{"formula": "Zr₄AsN₂S", "sg": "P6̄m2", "case": "neutral native N interstitial, 32-site supercell, all Δμ = 0 relative to the elemental phases", "xc": "r2SCAN+SOC", "remark": "doubtful: it includes the strain energy of another functional's geometry", "formation energy [eV]": 2.69}
{"formula": "LaAl3O6", "sg": "C2/c", "case": "Sr substituting for La, 1 in 4", "xc": "GGA-PBEsol", "substitution energy [eV]": 3.77}
{"formula": "Ga₄In₄P₃As₅", "sg": "P3m1", "case": "neutral native Ga interstitial, 48 atoms per supercell", "xc": "HSE06 hybrid DFT", "computed widest gap near the Fermi level [eV]": 0.256, "computed gap between filled and empty levels [eV]": 0.000}
{"formula": "InMg₅", "sg": "Amm2", "xc": "SevenNet-0 (machine-learned potential)", "volume [Å³/atom]": 23.2}
{"formula": "AgLaCaTe₃", "sg": "P2₁/m", "case": "(010) facet, thickness t = 4.3 Å", "xc": "HSE06 hybrid DFT", "computed band gap [eV]": 2.46}
{"formula": "In₂Ni₆C", "sg": "P4/mmm", "case": "Cl atom occupying a C lattice site, 1 in every 4 substituted", "xc": "PET-OMat-S (machine-learned potential)", "substitution energy [eV]": 1.33}
{"formula": "A15-type V₃Ge", "case": "Cr atom occupying a Ge lattice site, dopant: Cr, 25%", "xc": "GGA-PBEsol", "density of states within about 0.4 eV of the Fermi level [states/eV per atom]": 1.070}
{"formula": "SnSrTeO₆", "sg": "P312", "case": "(112̄0) facet, thickness t = 8.0 Å", "xc": "GGA-PBEsol", "electron affinity [eV]": 5.22}
{"formula": "Al₉TaTi₂", "sg": "Fmmm", "case": "neutral interstitial H atom, 36-site supercell, all Δμ = 0 relative to the elemental phases", "xc": "OFR2", "remark": "doubtful: it includes the strain energy of another functional's geometry", "formation energy [eV]": 0.18}
{"formula": "AlZn₄Ti₅", "sg": "P4/mmm", "xc": "PET-OMat-S (machine-learned potential)", "lowest optical phonon at the zone centre (negative if imaginary) [cm⁻¹]": 66.49}
{"formula": "Ni₁₄VSi", "sg": "P4/mmm", "case": "neutral missing Ni atom (site 2 of 5), 32 atoms per supercell", "xc": "r2SCAN meta-GGA", "remark": "doubtful", "mean outward shift of the defect site's first shell of neighbours [Å]": -0.024, "largest shift of a host atom [Å]": 0.038}
{"formula": "rhombohedral antimony", "case": "substitutional Au, dopant: Au, 6.25%", "xc": "AM05", "density of states within about 0.4 eV of the Fermi level [states/eV per atom]": 0.415}
{"formula": "AlAgCo₂", "sg": "P3m1", "xc": "r2SCAN+rVV10", "remark": "doubtful: it includes the strain energy of another functional's geometry", "formation energy [eV/atom]": 0.11}
{"formula": "TiRh", "case": "(001) film, about 8 Å thick, with Ir for the outermost Rh", "xc": "HSE06 hybrid DFT", "density of states within about 0.2 eV of the Fermi level [states/eV per atom]": 0.473}
{"formula": "AgNCO", "sg": "R-3", "case": "As substituting for N, 1 in 12", "xc": "r2SCAN meta-GGA", "remark": "doubtful: the cell isn't fully relaxed", "computed widest gap near the Fermi level [eV]": 1.567, "computed gap between filled and empty levels [eV]": 1.263}
{"formula": "TaMoVO₆", "sg": "P4̄2₁m", "case": "(100) facet, thickness t = 7.1 Å", "xc": "GGA-PBEsol", "remark": "doubtful", "work function [eV]": 4.93}